First-principles data

Q: What does r²SCAN ΔSCF on r²SCAN+rVV10 geometries give for a Si atom (bonded to 4 F, and to 2 O of the surface) of intact adsorbed SiF4 on clean amorphous InGaZnO4 (adsorbate coverage of 0.86 per nm²) (remark: its lab check passed, but had no case like this; one small patch, and a learned potential made the glass)?
A: The Si 2p3/2 core ionization energy (relative to the vacuum level of the surface with no adsorbate, calibrated using one experimental peak) is 109.32 eV.

Q: What does PBEsol ΔSCF on r²SCAN+rVV10 geometries give for a Si atom (bonded to O and 3 C) of gaseous hydroxytrimethylsilane (SiMe3(OH)) (molecule in vacuo)?
A: The Si 2p3/2 BE (vs. E_vac, one-point calibration to experiment) is 106.46 eV and the silicon 2p3/2 core-electron binding energy shift (ΔCEBE) from Si bonded to 4 H in gaseous SiH4 is -0.64 eV.

Q: What does HSE06 ΔSCF on r²SCAN+rVV10 geometries give for a Si atom (bonded to 4 O) of intact adsorbed Si(OEt)4 on clean Si(100)-p(2×2) surface with asymmetric dimers (adsorbate coverage of 0.85 per nm²) (remark: its lab check passed, but had no case like this; at best metastable, as a reacted form is lower)?
A: The Si 2p3/2 core ionization energy (relative to the vacuum level of the surface with no adsorbate, calibrated using one experimental peak) is 108.43 eV and the Si 2p3/2 BE shift from the substrate signal is 4.14 eV.

Q: What does RPBE ΔSCF on r²SCAN+rVV10 geometries give for a Si atom (in SiH2; bonded to 2 H, and to 2 Si of the surface) of reacted SiH2I2 (split into SiH2 (on Ni and Si), I (on Ni) and I (on Si)) on clean NiSi(010) (Pnma setting, b the shortest axis) (adsorbate coverage of 0.89 per nm²) (remark: its lab check passed, but had no case like this; the thin slab distorts; the surface is metastable, as it has a lower form; other products may be lower)?
A: The Si 2p3/2 core-level binding energy (CLBE, Fermi-level reference, aligned to one measured peak) is 99.63 eV and the Si 2p3/2 BE shift from the substrate signal is -0.04 eV.